Computed values

- triclinic Zr$_{15}$MoO$_{32}$ (P1): r2SCAN ΔE$_f$ -3.62 eV atom⁻¹
- orthorhombic LaGaSe$_2$ (Cmcm): r2SCAN ΔE$_f$ -1.58 eV atom⁻¹
- cubic ZrPd$_6$Bi (Fm$\bar{3}$m): r2SCAN ΔE$_f$ -0.45 eV atom⁻¹
- cubic Mn$_3$GaC (Pm$\bar{3}$m): r2SCAN ΔE$_f$ -0.16 eV atom⁻¹
- hexagonal Lu$_3$InN$_2$ (P6$_3$/mmc): r2SCAN ΔE$_f$ -1.52 eV atom⁻¹
- trigonal TlLa$_{12}$Ag$_3$Ge$_4$S$_{28}$ (P3): r2SCANh ΔE$_f$ -1.78 eV atom⁻¹
- NbTeSe (P21/m): r2SCAN+D4 ΔE$_f$ -0.74 eV atom⁻¹
- monoclinic ZnMoO$_4$: HSE06 ΔE$_f$ -1.79 eV atom⁻¹; vs measured: ZnMoO4 (P-1): formation enthalpy = -1139.7 kJ/mol
- Rb6Si2O7 (P21/c): r2SCAN ΔE$_f$ -2.32 eV atom⁻¹
- Ra3Sb2O8 (R-3m): r2SCAN ΔE$_f$ -2.27 eV atom⁻¹
- orthorhombic SrZrSe$_3$ (Pnma): r2SCAN ΔE$_f$ -1.89 eV atom⁻¹
- Bi3SbS6 (P21/m): r2SCAN+D4 ΔE$_f$ -0.39 eV atom⁻¹